[HISS] orthorhombic K1 Na1 Pd1 Se2 in Cmc2₁, No. 36, (110) face, 10.7 Å thick film: E_vac − E_CBM = 3.60 eV
[r2SCAN+SOC] Cu3AsSe4 in I-42m, Nb substituting for Cu (site 2 of 2), 1 in 15: D(E) averaged from about 0.4 eV below to about 0.4 eV above EF = 0.366 states/eV per atom
[DFT-r2SCAN] Ca3Cu4Ga4 in I-43m, (001) surface, 11.1 Å film: average nearest-neighbor distance = 2.548 Å, film thickness t from the outermost nuclear positions = 10.18 Å, min. internuclear distance = 2.309 Å
[r2SCAN+rVV10] Sr2CoReO6 in P21/c, neutral Co-on-Sr antisite, 40-atom cell (remark: not the ground state; doubtful): calculated HOMO-LUMO energy gap ΔEHL = 0.000 eV
[MACE-MPA-0 (machine-learned potential)] Sr2Pt2Al3 in C2/m (remark: without LO-TO splitting): top zone-centre optical mode = 293 cm-1
[MACE-MPA-0 (machine-learned potential)] rhombohedral Cr2 Ge1 Mn1 Se6 in R3, No. 146, neutral V_Se center (site 2 of 2), 30-atom simulation cell, with respect to the elemental phases: formation energy E_f = 1.38 eV
[r2SCAN+SOC] tetragonal Pd3 Rh1 Zr8 in P4/mmm, No. 123, Pt_Pd center (site 2 of 2), 1 of 12 replaced: D(E) averaged from about 0.4 eV below to about 0.4 eV above EF = 0.704 states/eV per atom
[DFT-r2SCAN] Li3TaO4 in P2/c, neutral Li vacancy (site 1 of 6), 48-atom cell: average outward displacement of the defect's nearest neighbors = 0.092 Å, greatest distance moved by any host atom = 0.200 Å